{"formula": "reaction Rh(CH2CHCHCH2)(Cp)* → Rh(Cp)* + CH2CHCHCH2* on Rh(111) precovered with 1.9 (Cp) per nm²", "case": "supercell area of 1.57 nm²", "xc": "harmonic transition-state theory on optB88-vdW//rev-vdW-DF2", "remark": "the same calculation in rev-vdW-DF2 missed its lab check on clean surfaces' barriers; an adsorbate's ring lies on the surface, and has nearly left its metal; an adsorbed state may be short-lived; the barrier may be too high, as the path starts above the reactants' lowest state; DFT didn't follow the whole path; may be too fast, as any rise to the separated fragments isn't counted", "log10 of the forward rate coefficient in s⁻¹ at 200 °C": -0.9, "log10 of the forward rate coefficient in s⁻¹ at 300 °C": 1.4, "log10 of the forward rate coefficient in s⁻¹ at 400 °C": 3.0}
{"formula": "HCOOH* → HCO* + OH* step on chd-precovered Ru(0001) (1.9 chd nm⁻²)", "case": "1.59 nm² cell, chd: 1,3-cyclohexadiene", "xc": "harmonic transition-state theory on r²SCAN+rVV10//rev-vdW-DF2", "remark": "the same calculation in rev-vdW-DF2 missed its lab check on clean surfaces' barriers", "log10 of the forward rate coefficient in s⁻¹ at 200 °C": 11.0, "log10 of the forward rate coefficient in s⁻¹ at 300 °C": 11.3, "log10 of the forward rate coefficient in s⁻¹ at 400 °C": 11.4}